First-principles data

HfSi$_{31}$ [I$\bar{4}$3m, #217] | HSE06 | magnetic moment per atom 0.0 μB per atom
ordered Hf$_{0.5}$Zr$_{0.5}$Os [Fm$\bar{3}$m, #225] | r2SCAN | magnetic moment per atom 0.0 μB per atom
hexagonal GaN | r2SCAN | magnetic moment per atom 0.0 μB per atom
Ga27SbAs26 [F-43m] | r2SCAN | magnetic moment per atom 0.0 μB per atom
Ga$_{15}$SbN$_{16}$ [P3m1, #156] | r²SCANh | magnetic moment per atom 0.0 μB per atom
AlB2-type ZrB$_2$ | r²SCAN+rVV10 | magnetic moment per atom 0.0 μB per atom
Ga$_{27}$As$_{26}$S [F$\bar{4}$3m, #216] | r²SCANh | magnetic moment per atom 0.0 μB per atom
ScAuSi [P-6m2] | r2SCAN | magnetic moment per atom 0.0 μB per atom